DFT results

Formula; Space group; Method; Remark; Bulk modulus [GPa]
rhombohedral ZrCoO3; R-3; rigid-ion Morse (force field); -; 143
tetragonal InMnTa2; P4/mmm; vdW-DF2; -; 131
tetragonal ordered Sn0.25Si0.75; P-4m2; DFT (r2SCAN); -; 78
orthorhombic Mn3Ba2O5; Immm; SevenNet-0 (machine-learned potential); -; 79
tetragonal PdSr3La; I4mm; PET-MAD-S 1.6 (machine-learned potential); -; 19
TaIr; Pnma; PET-OMat-S (machine-learned potential); -; 246
tetragonal AgBGeSe4; I-4; MACE-MPA-0+D3(BJ) (machine-learned potential); -; 46
Hf4Zn2Cd5; P2/m; SevenNet-l3i5 (machine-learned potential); -; 86
orthorhombic MgAs2; Cmce; DFT (PBEsol); -; 57
trigonal PbCoIrO6; P-31m; MACE-MPA-0 (machine-learned potential); -; 59
tetragonal Cd2GeSe4; I-42m; DFT (PBEsol); -; 29
monoclinic PdNi2CoGe4; Pm; PET-OMat-S (machine-learned potential); -; 136
CrB-type YGe; Cmcm; HISS; -; 88
hexagonal SnSiFe6Ge4; P6/mmm; MACE-MPA-0 (machine-learned potential); -; 126
hexagonal Sn2Ta; P6422; PET-OMAD-S (machine-learned potential); -; 128
Ba2Pd6GaAs; R-3m; DFT (r2SCAN); -; 87
tetragonal Al3Cu2Ni; P4/mmm; SevenNet-0 (machine-learned potential); doubtful: it relaxed to a cell whose proportions differ from the given one's by over 8%; 125
Nb7Ni; I4/mmm; MACE-MPA-0 (machine-learned potential); -; 188
hexagonal Sn2Cu2CeLa; P-6m2; MACE-MPA-0 (machine-learned potential); -; 58
orthorhombic NiIrMnTa; Pmmm; DFT (r2SCAN); doubtful; 224
monoclinic Zn2Pd3AgCa4; C2; DFT (r2SCAN); -; 63
cubic Co2Mn; Fd-3m; DFT (r2SCAN); -; 165
SrLiSb; P63/mmc; DFT (PBEsol); -; 36
CdHg4Te5; I-4; vdW-DF2; -; 27